First-principles data

[BEEF-vdW] Sn3S3Se2Te (P3m1), +1.6% biaxial strain in the (0001) plane, other dimensions held: calculated bandgap energy = 0.00 eV
[SevenNet-0 (machine-learned potential)] CdZn3Ge4As6Sb2 (P1, No. 1) (remark: without LO-TO splitting): highest phonon wavenumber at q = 0 (without LO–TO splitting) = 220 1/cm
[r2SCAN] Ir5Hf3 (Pbam, No. 55): formation energy = -0.93 eV atom⁻¹
[optB86b-vdW] Cs2NaScCl6 (P4/mmm), P4/mmm order with 67% unlike pairs (remark: doubtful: it includes the strain energy of another functional's geometry): E − E(Fm-3m ordering) = 37.33 meV per atom
[MACE-MPA-0 (machine-learned potential)] Ge2AlTaO6 (R-3, No. 148), R-3 chemical order, 0% hetero-pairs (remark: doubtful: it includes the strain energy of another functional's geometry): formation energy = -2.18 eV atom⁻¹
[r2SCAN] MnMgCl4 (P2/m, No. 10): highest spin moment of any atom = 4.523 μ_B
[HSE06] Ga2In2BAs5 (Cm, No. 8), uniaxial strain ε = +1% along [100]: mean atomic volume = 22.9 Å³/atom
[PBEsol+DMFT] Ni4AuHf (F-43m, No. 216): largest lasting magnetic moment of any d shell in the paramagnetic regime = 0.103 μ_B, maximum equal-time d-shell moment = 1.012 μ_B, quasi-particle mass in units of the bare band mass = 1.539
[r2SCAN] Pt5V3 (Cmmm, No. 65): average DOS within approximately ±0.4 eV of the Fermi level = 1.006 states/eV per atom
[PBEsol0] ScGeNO2 (Imma): calculated min. direct gap = 3.202 eV, median energy of optical excitations = 8.648 eV
[vdW-DF-C09] SnCuMn2S4 (I-42m, No. 121): calculated bandgap energy = 0.00 eV
[HSE06] PbMgBa6O2 (Fm-3m, No. 225), under biaxial strain of +2% in the (001) plane, other dimensions fixed: calculated bandgap energy = 0.00 eV